Calculated properties

## Sc₂MoGa₅ intermetallic (I4mm), scandium-site magnesium (Mg_Sc), 1/8 substitution
r²SCAN results
substitutional energy: 1.42 eV

## SrAuAg intermetallic (Pnma), strontium-site calcium (Ca_Sr), 1/8 substitution
r²SCAN+SOC results
remark: doubtful: it includes the strain energy of another functional's geometry
substitutional energy: 0.10 eV

## LaIn₂Sn intermetallic (P4/mmm), lanthanum-site barium (Ba_La), 1/8 substitution
HSE results
substitutional energy: 1.17 eV

## Pt₃Al intermetallic (Pm3̄m), aluminum-site tin (Sn_Al), 1/8 substitution
r²SCAN results
substitutional energy: 1.35 eV

## Au4AgCu2 (Pbam), Li substituting for Au (12-fold site), 1 in 16
r²SCAN+D3(BJ)-ATM results
substitutional energy: -1.01 eV

## W₂SSeTe₂ (P3m1), selenium-site phosphorus (P_Se), 1/4 substitution
r²SCAN+rVV10 results
substitutional energy: 1.12 eV

## cadmium indium oxide CdIn₂O₄ (I4₁/amd), cadmium-site tungsten (W_Cd), 1/4 substitution
GAM results
remark: doubtful
substitutional energy: 2.80 eV

## mcbirneyite (Cu₃V₂O₈), copper-site beryllium (Be_Cu) (5-fold site), 1/6 substitution
r²SCAN results
remark: doubtful
substitutional energy: -3.34 eV

## In₃SbTe₂ (P3̄m1), tellurium-site selenium (Se_Te), 1/8 substitution
MS-B86bl results
remark: doubtful: it includes the strain energy of another functional's geometry
substitutional energy: -0.06 eV

## Pd5GaP (P4/mmm), In substituting for Ga, 1 in 4
GGA-PBEsol results
substitutional energy: 0.11 eV

## niobium silicide NbSi₂ (P3₁12), niobium-site tungsten (W_Nb), 1/9 substitution
GGA-PBEsol results
substitutional energy: 0.78 eV

## silver zinc tin sulfide Ag₂ZnSnS₄ (I4̄2m), tin-site arsenic (As_Sn), 1/4 substitution
LDA results
substitutional energy: 1.48 eV